- Ba2CrAmO6 in Fm-3m: r2SCAN+U density 7.82 g/cm³
- SrCdGe in P6₃/mmc, without spin polarization: r2SCAN density 5.55 g/cm³, cohesive energy (E_coh) 2.82 eV per atom, DOS at the Fermi level 0.04 per eV per atom